First-principles data

Within BEEF-vdW, Ti$_2$Ag$_2$Cu$_2$InAl (space group P-4m2, tetragonal) is found to have an average volume per atom of 16.4 Å³/atom.